Benchmark for Y2Se3 (Fddd)

Density. Calculations give 4.74 g/cm³ with HSE, 5.04 g/cm³ with HSE06+D3, 4.73 g/cm³ with r²SCAN, 4.82 g/cm³ with r²SCAN+rVV10 and 4.7 g/cm³ with GGA-PBE. In the lab it is 5.13 g/cm³.